With r2SCAN+rVV10, we obtain for the reaction O-[C3H9Si]* + Ru(EtCp)2 → O-Ru(EtCp)* + [C3H9Si]EtCp (Ru(EtCp)2 = bis(ethylcyclopentadienyl)ruthenium) at a full inhibitor layer of (dimethylamino)trimethylsilane (bound by SiMe3(NMe2) + H* → SiC3H9* + C2H7N; 3.1 per nm²), less one molecule per cell, on HfO₂(1̄11) (monoclinic, hydroxylated, terminal OH 2.3/nm², bridging OH 2.3/nm²) (1.31 nm² cell) (remark: not checked against measurements; from a constrained structure, not a true saddle; the reference layer relaxed to a lower form) a transition-state energy (relative to the separated reactants) of 3.93 eV and an activation barrier (from the adsorbed state) of 4.63 eV.

Calculations on the reaction Ru(chd)(CO)3 → Ru(CO)3* + chd* (Ru(chd)(CO)3 = tricarbonyl(1,3-cyclohexadiene)ruthenium) at a full inhibitor layer of pyridine (bound by pyridine → C5H4N* + ½ H2; 4.7 per nm²), less one molecule per cell, on Cu(111) (clean surface) (1.48 nm² cell) with r2SCAN+rVV10 (remark: not checked against measurements; from a constrained structure, not a true saddle; the inhibitors move aside, over an unknown barrier) yield a transition-state energy (relative to the separated reactants) of 1.85 eV, an activation barrier (from the adsorbed state) of 2.52 eV and a shift of the transition-state energy by the inhibitor (inhibited less uninhibited surface, each at its best site) of 2.93 eV.

Calculations on the reaction HfCp(NMe2)3 → C11H22HfN3* + H* (by C-H scission; HfCp(NMe2)3 = (cyclopentadienyl)tris(dimethylamido)hafnium) at a full inhibitor layer of benzenethiol (bound by PhSH → C6H5S* + ½ H2; 1.9 per nm²) on Ru(0001) (clean surface) (1.57 nm² cell) with rev-vdW-DF2//r2SCAN+rVV10 (remark: not checked against measurements; the inhibitors move aside, over an unknown barrier) yield a transition-state energy (relative to the separated reactants) of 0.52 eV, an activation barrier (from the adsorbed state) of 1.29 eV, a shift of the transition-state energy by the inhibitor (inhibited less uninhibited surface, each at its best site) of 2.86 eV and a reaction energy (from the separated reactants to the adsorbed products) of -0.09 eV.

With r2SCAN+rVV10, we obtain for the reaction Mo(CO)6 → Mo(CO)5* + CO* on W(110) with a (2×1) array of threefold-coordinated O adatoms at a coverage of 0.5 ML (1.13 nm² cell) (remark: this method missed its lab check on barriers) a transition-state energy (relative to the separated reactants) of -0.87 eV.

Calculations on the reaction O-H* + Si(NCO)4 → O-Si(NCO)3* + HNCO at a full inhibitor layer of (dimethylamino)trimethylsilane (bound by SiMe3(NMe2) + H* → SiC3H9* + C2H7N; 0.7 per nm²) on methylated a-SiO₂ representing SiOCH, with surface densities of 2.8 nm⁻² for Si-CH₃ and 1.4 nm⁻² for OH (1.45 nm² cell) with optB88-vdW//r2SCAN+rVV10 (remark: not checked against measurements; one patch of a glass that a learned potential made; the slab may have a lower form) yield a transition-state energy (relative to the separated reactants) of 0.87 eV, an activation barrier (from the adsorbed state) of 1.84 eV, a shift of the transition-state energy by the inhibitor (inhibited less uninhibited surface, each at its best site) of 0.49 eV, a reaction energy (from the separated reactants to the adsorbed products) of -0.86 eV and a reaction energy (from the separated reactants to the separated products) of -0.40 eV.

With optB88-vdW//r2SCAN+rVV10, we obtain for the reaction MoCl5 → MoCl4* + Cl* at a full inhibitor layer of acetone (bound by acetone → C3H5O* + ½ H2; 3.4 per nm²) on bare TiN(100) (1.78 nm² cell) (remark: not checked against measurements; from a constrained structure, not a true saddle) a transition-state energy (relative to the separated reactants) of -2.79 eV and a shift of the transition-state energy by the inhibitor (inhibited less uninhibited surface, each at its best site) of 2.27 eV.